Calculated properties

(100) Cd3SeTe2 surface [Imm2], 9.0 Å thick
functional: MACE-MPA-0 (machine-learned potential)
surface energy γ: 0.18 J m-2

YScN2 [C2/m], neutral Y interstitial, 32-atom cell, from the pure elements
functional: AM05
remark: doubtful: it includes the strain energy of another functional's geometry
energy of formation: 5.01 eV

In2SeS [R3m], 2D sheet, 1 monolayer
functional: PBE+D3
remark: doubtful: it includes the strain energy of another functional's geometry
enthalpy of formation: -0.51 eV per atom

CoPt2Cu [Pmmm], (110) surface, 6.5 Å film
functional: PBEsol
net magnetization: 0.66 μ_B/atom

β-NaS [P6_3/mmc], P at the S position (PS), substituted fraction x = 1/16
functional: LDA
remark: doubtful: it includes the strain energy of another functional's geometry
energy of substitution: 1.93 eV

MnS [Cmc21], neutral S vacancy, 32-atom cell
functional: r2SCAN
calculated largest eigenvalue gap in the neighborhood of the Fermi level: 1.708 eV
calculated energy of the lowest unoccupied state relative to the highest occupied state: 1.708 eV

Mg2SnGeO6 [R3], Ga at the Ge position (GaGe), substituted fraction x = 1/4
functional: PBEsol
total magnetic moment per cell: 0.931 Bohr magnetons
largest single-site spin moment (m_max): 0.085 Bohr magnetons

NiAs, (11-20) film, about 7 Å thick, with Cr for the outermost Ni
functional: PBEsol
mean NN distance: 2.394 Å
separation of the outermost nuclei along the surface normal: 5.407 Å
minimum distance d_min from a substitution site to any atom in the rest of the slab: 2.376 Å

Cu [Fm-3m], neutral H in an interstitial position (H_i), cell size N_atoms = 27
functional: PBE
density of electronic states g(E) within roughly 0.4 eV on either side of the Fermi level: 0.282 states/eV per atom

(100) LiBeAs surface [P4/nmm], 9.4 Å thick
functional: PBEsol
remark: doubtful: it includes the strain energy of another functional's geometry
surface energy γ: 0.71 J m-2

CoNiGeSi [P21]
functional: PBEsol
density of electronic states g(E) within roughly 0.2 eV on either side of the Fermi level: 0.443 states/eV per atom

WP [P-6m2], neutral interstitial P (P_i), cell size N_atoms = 36
functional: r2SCAN
maximum displacement of a host atom from its unrelaxed position: 0.332 Å

SnGe3Si2N8 [Pm], neutral N vacancy (VN) (site 5 of 8), cell size N_atoms = 28
functional: LDA
average outward breathing displacement of the defect's nearest neighbours: -0.001 Å
maximum displacement of a host atom from its unrelaxed position: 0.069 Å

rock-salt CdS [Fm-3m], (001) surface, 10.8 Å film
functional: PET-OMat-S (machine-learned potential)
surface energy γ: 0.27 J m-2

CoNi [R-3m], neutral Co-on-Ni antisite defect (CoNi), cell size N_atoms = 32
functional: r2SCAN
average outward breathing displacement of the defect's nearest neighbours: -0.002 Å
maximum displacement of a host atom from its unrelaxed position: 0.003 Å

(001) β-WB surface, 7.8 Å thick
functional: r2SCAN
remark: doubtful: it includes the strain energy of another functional's geometry
surface energy γ: 3.56 J m-2

(001) Ag2CO3 surface [P2_1/m], 9.8 Å thick
functional: r2SCAN
surface energy γ: 0.46 J m-2

fcc Co
functional: PW91
net magnetization: 1.60 μ_B/atom
observed: saturation moment per atom = 1.7 μB (fcc, approximate value)

(11-20) HfNb2 surface [P-3m1], 9.4 Å thick
functional: PET-OMAD-S (machine-learned potential)
surface energy γ: 1.84 J m-2

(11-20) RbYS2 surface [R-3m], 4.1 Å thick
functional: PBEsol
surface energy γ: 0.54 J m-2

MoTe2, Sb at the Te position (SbTe) in a sheet, Sb doping level: 7.14%
functional: HSE06
remark: doubtful
calculated largest eigenvalue gap in the neighborhood of the Fermi level: 1.278 eV
total magnetic moment per cell: 0.997 Bohr magnetons
largest single-site spin moment (m_max): 0.186 Bohr magnetons

lautite (CuAsS), (100) face, 11.4 Å thick
functional: r2SCAN
ionisation energy: 4.50 eV

GeSi2N4 [Pm], C substituting for N (site 4 of 8), 6.25% C
functional: HSE06@PBE
calculated largest eigenvalue gap in the neighborhood of the Fermi level: 2.863 eV
calculated energy of the lowest unoccupied state relative to the highest occupied state: 1.967 eV
total magnetic moment per cell: 1 Bohr magnetons
largest single-site spin moment (m_max): 0.234 Bohr magnetons

InGaAl2Se6 [R3]
functional: PBE
length of lattice vector a: 6.626 Å
c lattice constant: 17.96 Å